Simulation summary

r²SCAN on r²SCAN+rVV10 geometries run on surface of dried amorphous SiO2, with exposed Si atoms under strain and 1.4 free OH per square nanometre, C atom (in C5H13AlO; bonded to H, O and 2 C) of reacted AlMe2(OiPr) (inserted into a surface Si-O bond), areal coverage of 0.69 per square nanometer (remark: one small patch, and a learned potential made the glass; the surface is metastable, as it has a lower form; other products may be lower) finished: ground-state q_Bader(C) = 0.39 e, C Bader charge (core-hole state, incl. hole charge) = -0.61 e, screening electrons gained by the adsorbate with the core hole (Bader count, which overstates charge transfer) = 0.12